Mg2Co (I4/mcm, No. 140) was studied in DFT (r2SCAN), where its Js equals 0.26 T and its spin polarization at EF equals -16 %.